| Formula | Space group | System | Theory | Remark | Result | measured |
|---|---|---|---|---|---|---|
| Sb2AlNAs2 | P3m1 | - | PET-OMAD-S (machine-learned potential) | - | enthalpy of formation 0.28 eV/atom | - |
| trigonal ZnBeSe2 | P3m1, #156 | -3% uniaxial deformation along [0001] | HSE06+BSE | - | index of refraction n at a wavelength of 589 nm accounting for electron-hole attraction 2.694 | - |
| hexagonal ordered SrCuP0.5As0.5 | P-6m2, #187 | - | DFT (PBEsol) | - | c33 92.79 GPa; c44 41.82 GPa; VRH Poisson's ratio 0.226; longitudinal sound velocity vl (polycrystalline) 4.927 km s⁻¹; S-wave velocity of the polycrystalline material 2.932 km s⁻¹; Debye temperature ΘD from the average sound velocity 351.0 K | - |
| NbMo3 | Fm-3m | - | hybrid DFT (HSE06) | - | DOS within ~0.2 eV of EF 0.418 states/eV per atom; average Fermi velocity 8.572 10⁵ m/s; shear modulus (VRH average) 114.9 GPa; Hill-averaged Young's modulus 301.0 GPa; c11 490.5 GPa; c12 151.4 GPa | - |
| Na | Im-3m | -0.75% biaxial strain in the (111) plane | DFT (r2SCAN) | - | DOS within ~0.2 eV of EF 0.441 states/eV per atom; average Fermi velocity 11.22 10⁵ m/s; orientationally averaged unscreened plasma frequency 6.136 eV; ab-plane unscreened plasma frequency 6.137 eV; c-axis Drude plasma frequency 6.136 eV; (ρλ)_avg over directions 14.21 10⁻¹⁶ Ω m² | unstrained Na (Im-3m): plasma energy = 5.91 eV (from optical plasma edge, core polarisation neglected); unstrained Na (bcc, Im-3m): plasma energy = 5.71 eV (optical) |
| monoclinic TaLa2NaO6 | P21/c, #14 | [010], [100] shear strain component = +0.75% | CHGNet 0.3.0 (machine-learned potential) | without LO-TO splitting | highest Γ-point phonon frequency 649 cm^-1 | - |
| tetragonal Ga3CuAs2Te2 | P-4m2, #115 | +1% (110) biaxial strain | GAM | - | min. optical phonon freq. at Γ (imag. as negative) 44.18 cm^-1 | - |
| rhombohedral BaSrNBr | R-3m, #166 | - | PET-MAD-S 1.6+D3(BJ) (machine-learned potential) | without LO-TO splitting | highest Γ-point phonon frequency 420 cm^-1 | - |
| monoclinic AlB5P5As | Pm, #6 | ε = +2% along [010], all other strain components zero | HISS | - | calculated bandgap energy 1.06 eV | - |
| trigonal Al2In4AsP5 | P3m1, #156 | - | DFT (LDA) | - | harmonic mean of the directional hole effective masses 0.179 m₀ | - |
| tetragonal Al2AgZn | P4/mmm, #123 | - | DFT (PBEsol) | without LO-TO splitting | highest Γ-point phonon frequency 231 cm^-1 | - |
| cubic K2CsAs | Fm-3m, #225 | in the CsK2Sb lattice | hybrid DFT (HSE06) | - | calculated direct band gap 0.958 eV | - |